Computed values

| Crystal | Symmetry | Theory | Result |
|---|---|---|---|
| HfAlGe | Cmcm | r²SCAN | states at Fermi level with spin-orbit coupling 0.42 per eV per atom |
| ScRh2Sb2 | Pmmn | r²SCAN | states at Fermi level with spin-orbit coupling 0.50 per eV per atom |
| BaZnSn3 | I4mm | r²SCAN | states at Fermi level with spin-orbit coupling 0.34 per eV per atom |
| Re2C | P63/mmc | r²SCAN | states at Fermi level with spin-orbit coupling 0.25 per eV per atom |
| Mn2Rh3Sn | Cmmm | r²SCAN | states at Fermi level with spin-orbit coupling 0.20 per eV per atom |
| ScHfPt4Si2 | Amm2 | r²SCAN | states at Fermi level with spin-orbit coupling 0.28 per eV per atom; cohesive energy with spin-orbit coupling 6.13 eV/atom |
| Sc2InSn2 | P4/mbm | r²SCAN | states at Fermi level with spin-orbit coupling 0.62 per eV per atom |
| Zr2Mn3Sn | P63/mmc | r²SCAN | states at Fermi level with spin-orbit coupling 0.52 per eV per atom |
| La2Au4ZnSn | P-3m1 | r²SCAN | states at Fermi level with spin-orbit coupling 0.67 per eV per atom |
| CaLaIr4Ga4 | P4/mmm | r²SCAN | states at Fermi level with spin-orbit coupling 0.53 per eV per atom |
| Sr2ScPd3Sb4 | P-4m2 | r²SCAN | states at Fermi level with spin-orbit coupling 0.47 per eV per atom |
| BaPt3As3 | Pm-3n | r²SCAN | states at Fermi level with spin-orbit coupling 0.66 per eV per atom |
| Te | Pnnm | r2SCAN+rVV10 | states at Fermi level with spin-orbit coupling 0.43 per eV per atom |
| Mo2Rh5Pt5 | C2/m | r²SCAN | states at Fermi level with spin-orbit coupling 0.78 per eV per atom |
| PtTe | P42/mmc | r2SCAN+rVV10 | states at Fermi level with spin-orbit coupling 0.09 per eV per atom |
| La3Pt | Pnma | r²SCAN | states at Fermi level with spin-orbit coupling 0.90 per eV per atom; cohesive energy with spin-orbit coupling 4.86 eV/atom |
| Hf3NbMn8 | P3m1 | r²SCAN | states at Fermi level with spin-orbit coupling 0.53 per eV per atom; cohesive energy with spin-orbit coupling 4.35 eV/atom |
| BaAuZn2 | R3m | r²SCAN | states at Fermi level with spin-orbit coupling 0.48 per eV per atom |
| Co3SnN | Fd-3m | r²SCAN | states at Fermi level with spin-orbit coupling 0.38 per eV per atom |
| Mg4Pd2AgAu | R-3m | r²SCAN | states at Fermi level with spin-orbit coupling 0.33 per eV per atom |
| VIr | Cmcm | r²SCAN | states at Fermi level with spin-orbit coupling 0.36 per eV per atom; cohesive energy with spin-orbit coupling 6.10 eV/atom |
| Sc6Sb2AsSe3 | C2/m | r²SCAN | states at Fermi level with spin-orbit coupling 0.42 per eV per atom |
| Ta3Mo | Cmmm | r²SCAN | states at Fermi level with spin-orbit coupling 0.99 per eV per atom |
| Mg3MoPt12 | P4/mmm | r²SCAN | states at Fermi level with spin-orbit coupling 0.80 per eV per atom |